First-principles data

We ran AM05 on YGe₃ in Cmcm, No. 63 ((010) biaxial strain, ε = +1.6%) and found that its density of states within about 0.2 eV of the Fermi level is 0.335 states/eV per atom. When Ta4C2Se2TeS in Cm is calculated with rVV10, the density of states within about 0.4 eV of the Fermi level is 0.239 states/eV per atom, the shear modulus (Hill average) is 42.62 GPa, the Young's modulus (Hill average) is 105.0 GPa, the highest zone-centre vibration of the computed cell is 597.0 cm⁻¹, the energy of mixing from Ta2CSeTe and Ta2CSeS in the P3m1 structure is -0.105 meV/atom and the Poisson's ratio (Hill average) is 0.232. We ran DFT (r2SCAN) on AgLiTe in F4̄3m, No. 216 and found that its volume is 22.9 Å³/atom. We ran hybrid DFT (HSE06) on BAl₃P₃Sb in P3m1, No. 156 and found that its elastic constant C33 is 215.8 GPa, its elastic constant C44 is 37.28 GPa, its Poisson's ratio (Hill average) is 0.290, its Vickers hardness (empirical estimate) is 6.142 GPa, its longitudinal speed of sound in a polycrystal is 6.604 km/s and its transverse speed of sound in a polycrystal is 3.593 km/s.